Computed values

compound & space group & case & functional & remark & result \\
\hline
SrInF6 & Fm-3m, No. 225 & - & hybrid DFT (HSE06) & - & volume 22.6 A^3/atom \\
SiGe & Pnnm & - & PET-OMat-S (machine-learned potential) & - & E_form 0.02 eV/atom \\
CsSn4Bi3 & P4/mmm, No. 123 & - & AM05 & - & E_form -0.09 eV/atom \\
Mn5Ga & Cmmm & - & DFT-PBEsol & - & E_form -0.07 eV/atom \\
Al4C2SSe & I-4, No. 82 & - & DFT-PBEsol & - & harmonic mean of the directional hole effective masses 0.432 m₀; Hill-averaged shear modulus G_H 63.62 GPa; polycrystalline Young's modulus (Hill) 160.3 GPa; second-order elastic constant C11 169.2 GPa; second-order elastic constant C12 78.77 GPa \\
CuAl4Si & R-3m, No. 166 & on the lattice of PtAl4Si & DFT (r2SCAN) & - & density of states N(E) averaged over approximately E_F ± 0.2 eV 0.290 states/eV per atom \\
GaAlNSb & P-4m2 & - & DFT (r2SCAN) & without LO-TO splitting & ω_max(Γ) 814 cm⁻¹ \\
RuCuAl2 & Fm-3m, No. 225 & - & DFT (LDA) & - & second-order elastic constant C44 113.8 GPa; Poisson's ratio (Voigt–Reuss–Hill average) 0.359 \\